First-principles data

Formula  Symmetry  Case  Theory  Remark  Result
alpha-quartz SiO2  P3221  C on Si's site next to S on O's site, in its lowest form at each charge  HSE06 hybrid DFT  the supercell may bias an open shell's anisotropy; not checked against measurements  change in formation energy at a hydrostatic volume change of -1.5% (charge +1, Fermi level at the valence band top) -13 meV; change in formation energy at a hydrostatic volume change of +1.5% (charge +1, Fermi level at the valence band top) 24 meV; change in formation energy at -2% biaxial strain in the (001) plane (charge +1, Fermi level at the valence band top) -23 meV; change in formation energy at -1% strain under uniaxial stress along [100] in the most favourable orientation (charge +1, Fermi level at the valence band top) -59 meV; change in formation energy at +1% strain under uniaxial stress along [100] in the most favourable orientation (charge +1, Fermi level at the valence band top) -31 meV
beta-Ga2O3  C2/m  defect pair of substitutional N on the O site and substitutional Sn on the Ga site (NO–SnGa), lowest-energy structure taken separately for each charge  HSE06 hybrid DFT  the pair may not be bound; not checked against measurements  change in formation energy at a hydrostatic volume change of -1.5% (charge +2, Fermi level at the valence band top) 169 meV; change in formation energy at a hydrostatic volume change of +1.5% (charge +2, Fermi level at the valence band top) -165 meV; change in formation energy at -2% biaxial strain in the (001) plane (charge +2, Fermi level at the valence band top) 643 meV; change in formation energy at +2% biaxial strain in the (001) plane (charge +2, Fermi level at the valence band top) -416 meV; change in formation energy at -1% strain under uniaxial stress along [100] (charge +2, Fermi level at the valence band top) 132 meV; change in formation energy at +1% strain under uniaxial stress along [100] (charge +2, Fermi level at the valence band top) -124 meV
cubic GaAs  -  defect pair of a Ga-on-As antisite defect and substitutional Si on the As site (GaAs–SiAs), lowest-energy structure taken separately for each charge  HSE06 hybrid DFT  the spin is unsure  change in formation energy at a hydrostatic volume change of -1.5% (charge +1, Fermi level at the valence band top) 59 meV; change in formation energy at a hydrostatic volume change of +1.5% (charge +1, Fermi level at the valence band top) -66 meV; change in formation energy at -1% strain under uniaxial stress along [110] in the most favourable orientation (charge +1, Fermi level at the valence band top) 28 meV; change in formation energy at +1% strain under uniaxial stress along [110] in the most favourable orientation (charge +1, Fermi level at the valence band top) -7 meV
4H-SiC  -  defect pair of substitutional B on the Si site and substitutional Sc on the Si site (BSi–ScSi), lowest-energy structure taken separately for each charge  HSE06 hybrid DFT  not checked against measurements  change in formation energy at a hydrostatic volume change of -1.5% (charge -1, Fermi level at the valence band top) 50 meV; change in formation energy at a hydrostatic volume change of +1.5% (charge -1, Fermi level at the valence band top) -54 meV; change in formation energy at -2% biaxial strain in the (001) plane (charge -1, Fermi level at the valence band top) 136 meV; change in formation energy at +2% biaxial strain in the (001) plane (charge -1, Fermi level at the valence band top) -389 meV; change in formation energy at -1% strain under uniaxial stress along [100] in the most favourable orientation (charge -1, Fermi level at the valence band top) -26 meV; change in formation energy at +1% strain under uniaxial stress along [100] in the most favourable orientation (charge -1, Fermi level at the valence band top) -98 meV
beta-Si3N4  -  defect pair of substitutional Ge on the Si site and a N monovacancy (GeSi–VN), lowest-energy structure taken separately for each charge  HSE06 hybrid DFT  not checked against measurements  change in formation energy at a hydrostatic volume change of -1.5% (charge +1, Fermi level at the valence band top) 37 meV; change in formation energy at a hydrostatic volume change of +1.5% (charge +1, Fermi level at the valence band top) -51 meV; change in formation energy at -2% biaxial strain in the (001) plane (charge +1, Fermi level at the valence band top) 302 meV; change in formation energy at +2% biaxial strain in the (001) plane (charge +1, Fermi level at the valence band top) -464 meV; change in formation energy at -1% strain under uniaxial stress along [100] in the most favourable orientation (charge +1, Fermi level at the valence band top) -45 meV; change in formation energy at +1% strain under uniaxial stress along [100] in the most favourable orientation (charge +1, Fermi level at the valence band top) -122 meV
cubic Sc2O3  Ia-3  defect pair of substitutional N on the O site and a H interstitial defect (N_O–H_i), lowest-energy structure taken separately for each charge  HSE06 hybrid DFT  not checked against measurements  change in formation energy at a hydrostatic volume change of -1.5% (charge 0) 56 meV; change in formation energy at a hydrostatic volume change of +1.5% (charge 0) -55 meV; change in formation energy at -2% biaxial strain in the (001) plane in the most favourable orientation (charge 0) 45 meV; change in formation energy at +2% biaxial strain in the (001) plane in the most favourable orientation (charge 0) -107 meV; change in formation energy at -1% strain under uniaxial stress along [110] in the most favourable orientation (charge 0) -2 meV; change in formation energy at +1% strain under uniaxial stress along [110] in the most favourable orientation (charge 0) -39 meV
alpha-Al2O3  R-3c  Cl on O's site next to F on O's site, in its lowest form at each charge  HSE06 hybrid DFT  the pair may not be bound; not checked against measurements  change in formation energy at a hydrostatic volume change of -1.5% (charge +2, Fermi level at the valence band top) 376 meV; change in formation energy at a hydrostatic volume change of +1.5% (charge +2, Fermi level at the valence band top) -372 meV; change in formation energy at -2% biaxial strain in the (001) plane (charge +2, Fermi level at the valence band top) 703 meV; change in formation energy at +2% biaxial strain in the (001) plane (charge +2, Fermi level at the valence band top) -274 meV; change in formation energy at -1% strain under uniaxial stress along [100] in the most favourable orientation (charge +2, Fermi level at the valence band top) 102 meV; change in formation energy at +1% strain under uniaxial stress along [100] in the most favourable orientation (charge +2, Fermi level at the valence band top) -91 meV
rock-salt ZrN  Fm-3m  S on Zr's site  DFT (PBEsol)  not checked against measurements  change in formation energy at a hydrostatic volume change of -1.5% 138 meV; change in formation energy at a hydrostatic volume change of +1.5% -143 meV; change in formation energy at -2% biaxial strain in the (001) plane in the most favourable orientation 205 meV; change in formation energy at +2% biaxial strain in the (001) plane in the most favourable orientation -357 meV; change in formation energy at -1% strain under uniaxial stress along [100] in the most favourable orientation 51 meV; change in formation energy at +1% strain under uniaxial stress along [100] in the most favourable orientation -85 meV
wurtzite GaN  P6_3mc  substitutional Ir on the Ga site (IrGa), lowest-energy structure taken separately for each charge  HSE06 hybrid DFT  not checked against measurements  change in formation energy at a hydrostatic volume change of -1.5% (charge +2, Fermi level at the valence band top) 92 meV; change in formation energy at a hydrostatic volume change of +1.5% (charge +2, Fermi level at the valence band top) -89 meV; change in formation energy at -2% biaxial strain in the (001) plane (charge +2, Fermi level at the valence band top) 346 meV; change in formation energy at +2% biaxial strain in the (001) plane (charge +2, Fermi level at the valence band top) -69 meV; change in formation energy at -1% strain under uniaxial stress along [100] in the most favourable orientation (charge +2, Fermi level at the valence band top) 132 meV; change in formation energy at +1% strain under uniaxial stress along [100] in the most favourable orientation (charge +2, Fermi level at the valence band top) 14 meV
ordered Hf0.5Zr0.5O2  Pc  defect pair of substitutional N on the O site and substitutional Y on the Hf site (NO–YHf), chemically ordered alloy, most stable configuration at every charge state  HSE06 hybrid DFT  not checked against measurements  change in formation energy at a hydrostatic volume change of -1.5% (charge +2, Fermi level at the valence band top) 237 meV; change in formation energy at a hydrostatic volume change of +1.5% (charge +2, Fermi level at the valence band top) -243 meV; change in formation energy at -2% biaxial strain in the (001) plane (charge +2, Fermi level at the valence band top) 503 meV; change in formation energy at +2% biaxial strain in the (001) plane (charge +2, Fermi level at the valence band top) -533 meV; change in formation energy at -1% strain under uniaxial stress along [100] (charge +2, Fermi level at the valence band top) 58 meV; change in formation energy at +1% strain under uniaxial stress along [100] (charge +2, Fermi level at the valence band top) -58 meV